crystal  case  method  remark  result
(101) surface of α-cristobalite SiO₂ with a single-silanol density of 4.9 nm⁻²  etch step (*CH2)Si(CH3)3 + HF(g) + NH3(g) → *CH3 + NH3(g) + SiF(CH3)3(g) (HF breaking the last Si-C back bond, with NH3 as the proton's relay), supercell cross-section 1.63 nm²  r2SCAN+rVV10  -  shift in the out-of-plane dipole per cell relative to the pre-step surface (positive toward vacuum, after reaction and loss of any volatile product) -0.01 e Å
NH₂/NH-terminated β-Si₃N₄(0001) (6.0 NH₂/nm², 6.0 NH/nm²)  etch step (*N)2(*NH)Si(OH) + H2O(g) + NH3(g) → (*N)2Si(OH)2···*NH2 + NH3(g) (H2O adding across the Si-N back bond (to *NH), with NH3 as the proton's relay), supercell cross-section 1.50 nm²  r2SCAN+rVV10  the saddle covers only a later part of the step  change in surface-normal dipole per cell at the TS vs. the pre-reaction surface (outward positive) 0.22 e Å